DFT results

MgWRh2 (P4/mmm), +1.5% biaxial strain in the (100) plane by PET-OMAD-S (machine-learned potential) -> lowest ω_opt(Γ) (< 0 if imaginary) 130.4 cm⁻¹
ZrPd3 (Pm-3m) by EAM (force field) -> lowest ω_opt(Γ) (< 0 if imaginary) 109.4 cm⁻¹